First-principles data

| crystal | symmetry | case | functional | result | measured |
|---|---|---|---|---|---|
| Ti2HfCN2 | P-3m1 | - | PET-OMat-S (machine-learned potential) | atomic volume 10.6 Å^3/atom | - |
| orthorhombic In₂GaSb₂Bi | Imm2, orthorhombic | - | WC | ΔEf -0.03 eV atom⁻¹ | - |
| hexagonal CrTi₆C₄Al | P6̄m2, hexagonal | - | PET-OMat-S (machine-learned potential) | lowest Γ-point phonon frequency excluding acoustic modes (imaginary reported as negative) 63.35 cm⁻¹ | - |
| rhombohedral antimony | - | +2.25% biaxial strain in the (0001) plane, other dimensions held | PET-MAD-S 1.6 (machine-learned potential) | lowest Γ-point phonon frequency excluding acoustic modes (imaginary reported as negative) 114.8 cm⁻¹ | - |
| Ga3Te2S | P-3m1 | - | SevenNet-l3i5 (machine-learned potential) | modulus of rigidity (Hill average) 15.41 GPa; polycrystalline Young's modulus (Hill) 41.51 GPa; elastic constant C11 66.94 GPa; elastic constant C12 41.14 GPa; elastic constant C13 34.70 GPa; elastic constant C33 55.72 GPa | - |
| hexagonal Mo₂W₅N₇ | P6̄m2, hexagonal | +1.5% shear strain between [0001] and [11-20] | PBEsol | mean distance to the closest neighbouring atom 2.152 Å; shortest N–neighbor distance in the first coordination shell 2.131 Å; longest center-to-vertex distance in the N coordination polyhedron 2.246 Å | - |
| Tm3Ni13B2 | P6/mmm | - | PBE | unit-cell parameter a 4.898 Å; c 10.87 Å | a = 4.92 Å (298 K) |
| hexagonal zirconium disulfide | P6₃mc, hexagonal | - | PBE+D3(BJ) | atomic volume 22.0 Å^3/atom | - |